Simulation summary

1. hafnium vanadium oxide (HfVO₄) (space group P2₁), magnetic ordering: ferromagnetic: PBEsol a-axis lattice constant 4.873 Å, b 5.013 Å, unit-cell edge length c 5.028 Å, ρ 8.044 g/cm3, avg. NN distance rNN 1.975 Å, cell angle beta (conventional cell) 99.48 degrees